Calculated properties

Within r2SCAN+rVV10, PtSrSb [P-6m2] is found to have a net spin moment of 0.0 μB/atom.

Within r2SCAN, NiYGe₂ [Cmcm] is found to have a net spin moment of 0.0 μB/atom.

Within r2SCAN, Al₂ZnPd₂ [P4/mbm] is found to have a net spin moment of 0.0 μB/atom.

Within r2SCAN+rVV10, TlSbO₃ [Fd-3m] is found to have a net spin moment of 0.0 μB/atom.

IrLa₃O₆ [Ia-3] was studied in HSE06, where its net spin moment equals 0.0 μB/atom.

CuAc₂O₄ [Pbcm] was studied in r2SCAN, where its net spin moment equals 0.0 μB/atom.

Ni₅Co₁₂Sc₇ [P-43m] was studied in r2SCAN, where its net spin moment equals 0.6 μB/atom.

TiIn₄S₄ [P2₁/c] was studied in r2SCAN+rVV10, where its net spin moment equals 0.0 μB/atom.

Within r2SCAN, MgB₂C₂ [Pbcn] is found to have a net spin moment of 0.0 μB/atom.

Within r2SCAN, Ta2Nb2Ni2Pt3 [Cmmm] is found to have a net spin moment of 0.0 μB/atom.

Within r2SCAN, Ni₈SiSe₁₅ [Cm] is found to have a net spin moment of 0.0 μB/atom.

Within r2SCAN+U, ZrCu₂O₄ [I4₁/a] is found to have a net spin moment of 0.0 μB/atom.

Within r2SCAN, In₃₂Te₁₅S₃₁Cl₂ [Cm] is found to have a net spin moment of 0.0 μB/atom.

Within r2SCAN, AuNa₃O₂ [Ibam] is found to have a net spin moment of 0.0 μB/atom.

Within r2SCAN+rVV10, AlBe₂SbTe₂ [Cmc2₁] is found to have a net spin moment of 0.0 μB/atom.

Gd₂Ge₂O₇ [Fd-3m] was studied in r2SCAN, where its net spin moment equals 0.0 μB/atom.